Computed values

compound & symmetry & functional & volume per atom [Å3/atom] \\
\hline
Ba₂K₃O₆Pa & No. 12 & r2SCAN meta-GGA & 20 \\